Computed values

With GGA-PBEsol, we obtain for hexagonal PbIn2C (P63/mmc) a formation energy per atom of 0.64 eV atom⁻¹.